compound	space group	case	method	remark	result
amorphous phase of In-Ga-Zn-O with 10:1:1 cation stoichiometry	-	In atom (with a share of the trapped electrons; neighbours O at 2.16, 2.19, 2.22, 2.25 and 2.43 Å; nearest metal In at 3.01 Å; 2.09 Å from the defect) at an O vacancy (charge 0; the missing O was bonded to 3 In; nearest metals In at 1.4 Å, In at 2.1 Å, In at 2.2 Å, In at 3.2 Å and In at 3.6 Å)	r²SCAN	a learned potential made the glass	increase in s-electron count within the atomic sphere relative to the same atom without the defect 0.05
the aqueous cleavage of the Si-Ge bond of Si(GeH3)(OH)2-GeH3 (a cluster model of SiGe) by HCl	-	3 further explicit waters, etchant at 1 mol/L, its parts already together, direct path with no adduct	ωB97M-V/SMD//B3LYP-D4	this method missed its lab check	ΔE_elec of the reactant complex vs. separated reactants -46.3 kJ mol⁻¹; electronic energy of the first transition state relative to the separated reactants (Si-Cl forms and Si-Ge breaks) 37.9 kJ/mol; electronic energy of the reaction intermediate (bond broken, new group bound to the centre) relative to the isolated reactants 26.6 kJ mol⁻¹; electronic energy of the second transition state (2 hydrogen transfers) with respect to the isolated reactants 40.7 kJ mol⁻¹; electronic energy ΔE of the product complex referenced to the free reactants -101.4 kJ mol⁻¹
gaseous PdI2	-	name: palladium diiodide	ωB97X-D3(BJ)	-	ω_1 (harmonic, 3 modes in ascending order) 73 cm^-1; ω_2 (harmonic, 3 modes in ascending order) 237 cm^-1; ω_3 (harmonic, 3 modes in ascending order) 258 cm^-1
amorphous Si3N4 with F and NH surface densities of 4.3 and 4.3 nm⁻², respectively	-	etch step (*N)2SiF2 + HF(g) + NH3(g) → (*N)SiF3 + *NH + NH3(g) (HF breaking the Si-N back bond, with NH3 as the proton's relay; once the site has reacted with 1 HF), at the Si that starts bonded to F at 1.58, F at 1.58, N at 1.72 and N at 1.74 Å, whose 1.72 Å bond breaks, 1.16 nm² cell	rev-vdW-DF2//r2SCAN+rVV10	not checked against measurements; one patch of a glass that a learned potential made; one site of one small amorphous model; the surface is metastable, as it has a lower form	overall reaction energy at the best site identified (reactants and products both separated) -1.36 eV
appearance of Br⁺ from gaseous GeBr4 under electron impact (co-products: GeBr3 + 2 e⁻)	-	-	r2SCAN-D4//ωB97X-D3(BJ)	not checked against measurements	0 K thermochemical threshold energy 14.80 eV
the gas-phase dissociative ionization e⁻ + ZnEt2(thf) → ZnEt(thf)⁺ + C2H5 + 2 e⁻	-	thf: tetrahydrofuran	PBE0-D3(BJ)//ωB97X-D3(BJ)	not checked against measurements	0 K thermochemical threshold energy 7.64 eV
interstitial O in amorphous In-Ga-Zn oxide (In:Ga:Zn = 3:2:1)	-	at a site where it rests at charge 0 as a peroxide ion, with O bonded to In at 2.14 Å, In at 2.14 Å, and O bonded to Zn at 1.96 Å, In at 2.24 Å, Zn at 2.30 Å	HSE06	a learned potential made the glass; not checked against measurements, and a related check on crystals missed; the RPA puts such levels lower in energy; one site in one model	charge-state transition level (0/2−) under the CBM 1.06 eV
Zn at the coincidence interface of Ru(0001) with Al-terminated α-Al2O3(0001)	-	one solute atom per 0.76 nm², matched at 3:1 surface cells, rotated by 30°, Al2O3 strained by -1.6% and -1.6%	PBEsol	not checked against measurements; an idealized interface, with no sites tried inside the Al2O3; the cell's two interfaces act on each other across the thin layer	lowest segregation energy, referenced to a substitutional site in bulk Ru (negative values favour segregation) -0.90 eV
bare Si(100), with buckled dimers (p(2×2))	-	C atom (bonded to H, N and C; one of 2 alike) of intact adsorbed pyridine, coverage 0.85 per nm²	PBEsol ΔSCF on r2SCAN+rVV10 geometries	not checked against measurements; less sure, as electrons probably drifted into a level that the hole pulls down	core-level C 1s binding-energy shift (relative to C bonded to H, N and C in gaseous pyridine) -0.60 eV
one Br atom filling a single Al vacancy in the top atomic layer of the Al-terminated (110) facet of Al3Ta	-	Br relaxes off the site	BEEF-vdW on rescaled rev-vdW-DF2 geometries	the same calculation in rev-vdW-DF2 missed its lab check on pure metals	Br-for-Al substitutional energy with μ(Br) = E(HBr, gas) − ½E(H2, gas) and μ(Al) = E(solid Al) per atom -0.26 eV; segregation energy ΔE_seg referenced to a like site 5.3 Å beneath the surface (negative values favour this site) -4.32 eV
bare Mo(110) surface	-	reaction HfCp(NMe2)3 → C11H22HfN3* + H* (by C-H scission; HfCp(NMe2)3 = (cyclopentadienyl)tris(dimethylamido)hafnium), 1.12 nm² cell, gas at 10 Pa	transition-state theory on optB88-vdW//r2SCAN+rVV10	r2SCAN+rVV10 missed its lab check on sticking probabilities; crowded by its periodic images	log10 of the site-normalised net rate (s⁻¹) at 150 °C, parallel reactions not considered 4.1; log10 of the site-normalised net rate (s⁻¹) at 250 °C, parallel reactions not considered 4.1; log10 of the site-normalised net rate (s⁻¹) at 350 °C, parallel reactions not considered 4.0; log10 of the site-normalised net rate (s⁻¹) at 450 °C, parallel reactions not considered 4.0
SiH3 adsorbed on Si/Ti-terminated Ti5Si3(0001)	-	-	RPBE//rev-vdW-DF2	the same calculation in rev-vdW-DF2 missed its lab check; the program warned about an electronic state	formation energy (reference species: SiH4(g), H2(g)) -1.47 eV
reaction C2HF(g) → C2F(g) + H(g)	-	parent molecule: fluoroacetylene	ωB97M-V//ωB97X-D3(BJ)	not checked against measurements	energy required to break the bond at T = 0 K 5.65 eV
LuCuSb2	P4/nmm	r2SCAN structure	PBEsol	-	vF (Fermi-surface average) 10.1 ×10⁵ m/s
beta-Ga2O3	C2/m	substitutional titanium on the gallium site adjacent to substitutional nitrogen on the oxygen site, in its lowest form at each charge	DD-r2SCAN	the pair may not be bound; not checked against measurements	relaxation volume at charge +2, Fermi level at the top of the valence band 5.3 Å^3; charge-state +2 relaxation volume, Fermi level pinned to the conduction band edge 19.6 Å^3; slope of defect formation energy vs. (001) biaxial tensile strain, charge state +2, Fermi level at VBM -213 meV/%; linear coefficient of E_f(ε) for uniaxial stress in the [100] direction, ε > 0 in tension, charge state +2, εF at the VBM -110 meV/%
NiAl	Pm-3m	step along [001] on the (110) surface, unreconstructed, one layer high	RPBE on rescaled PBEsol geometries	the same calculation in r2SCAN+rVV10 missed its lab check	formation energy per unit step length extrapolated to the non-interacting step limit from terrace widths between 6.1 and 14.2 Å 103.0 meV/Å